Computed values

Formula & Symmetry & Functional & E_form [eV per atom] \\
\hline
Ag2InSbSe4 & I-4m2 & DFT-r2SCAN & -0.32 \\
CrPd6Au5 & P2/m & DFT-r2SCAN & -0.12 \\